Computed values

Q: What does DFT-LDA give for HgZnTe2 (P3m1)?
A: The lowest optical phonon at the zone centre (negative if imaginary) is 27.13 cm⁻¹.

Q: What does MACE-MPA-0 (machine-learned potential) give for SrCaRu2O6 (I-42m)?
A: The lowest optical phonon at the zone centre (negative if imaginary) is -123.1 cm⁻¹.

Task: estimate the SevenNet-0+D3(BJ) (machine-learned potential) result for rhombohedral AsI₃ (arsenic triiodide) (R3̄) (at 2 GPa).
Answer: lowest optical phonon at the zone centre (negative if imaginary) 40.11 cm⁻¹

Q: What does DFT-LDA give for monoclinic Te₈Se (C2)?
A: The lowest optical phonon at the zone centre (negative if imaginary) is 34.99 cm⁻¹.

Q: What does DFT (PBE) give for a sheet of WTe2?
A: The lowest optical phonon at the zone centre (negative if imaginary) is 115.4 cm⁻¹.

Q: What does MACE-MPA-0 (machine-learned potential) give for trigonal Zn₅CdS₅Se (P3m1)?
A: The lowest optical phonon at the zone centre (negative if imaginary) is 32.77 cm⁻¹.

Task: estimate the SevenNet-l3i5 (machine-learned potential) result for cubic PtCu₂Au (F4̄3m).
Answer: lowest optical phonon at the zone centre (negative if imaginary) 109.0 cm⁻¹

Task: estimate the DFT (PBE) result for CuAu-ordered GaInSb₂ (P4̄m2) (+1.2% uniaxial strain along [100]).
Answer: lowest optical phonon at the zone centre (negative if imaginary) 42.67 cm⁻¹

Q: What does DFT (PBEsol) give for trigonal Sn₄CuAu₃ (P3̄m1)?
A: The lowest optical phonon at the zone centre (negative if imaginary) is 47.14 cm⁻¹.

Task: estimate the PET-OMat-S (machine-learned potential) result for trigonal Pb₂SnFe₆Si₃ (P3m1).
Answer: lowest optical phonon at the zone centre (negative if imaginary) 54.34 cm⁻¹

Q: What does DFT (PBEsol) give for tetragonal Cs₂ClBr (P4/mmm) (+1.5% biaxial strain in the (001) plane)?
A: The lowest optical phonon at the zone centre (negative if imaginary) is 31.99 cm⁻¹, the mean electronic relative permittivity is 3.037, the long-wavelength refractive index (mean over directions) is 1.743 and the birefringence (extraordinary less ordinary index) is -0.001.

Q: What does PET-OMat-S (machine-learned potential) give for monoclinic Al₃Y₅N₈ (C2/m)?
A: The lowest optical phonon at the zone centre (negative if imaginary) is -116.3 cm⁻¹.

Task: estimate the rVV10 result for trigonal Ga₃InSe₄ (P3m1).
Answer: lowest optical phonon at the zone centre (negative if imaginary) 19.52 cm⁻¹

Q: What does DFT (PBEsol) give for Li2TaSbO6 (R3)?
A: The lowest optical phonon at the zone centre (negative if imaginary) is 169.4 cm⁻¹, the mean electronic relative permittivity is 4.634, the long-wavelength refractive index (mean over directions) is 2.153 and the birefringence (extraordinary less ordinary index) is 0.051.

Task: estimate the DFT (PBEsol) result for ScAlB2N4 (R3m).
Answer: lowest optical phonon at the zone centre (negative if imaginary) -53.81 cm⁻¹, mean electronic relative permittivity 6.432, long-wavelength refractive index (mean over directions) 2.536 and birefringence (extraordinary less ordinary index) -0.093

Q: What does r2SCAN meta-GGA give for trigonal TiSiC₂ (P3m1) (+1% biaxial strain in the (0001) plane)?
A: The lowest optical phonon at the zone centre (negative if imaginary) is 74.97 cm⁻¹, the mean electronic relative permittivity is 11.21 and the long-wavelength refractive index (mean over directions) is 3.349.